crystal & symmetry & system & functional & strain normal to the (0001) plane [%] \\
\hline
ZrHfS$_3$Te & #156 & -1% biaxial strain in the (0001) plane & r²SCAN+rVV10 & 0.649 \\
BiSeBr & #186 & +0.75% biaxial strain in the (0001) plane & HSE06+D3 & -0.631 \\
Hf$_2$TiSe$_6$ & #148 & +3% biaxial strain in the (0001) plane & r²SCAN+D3(BJ) & -1.479 \\
Ag$_2$ZrCl$_6$ & #148 & -1% biaxial strain in the (0001) plane & r²SCAN+D3(BJ) & 1.009 \\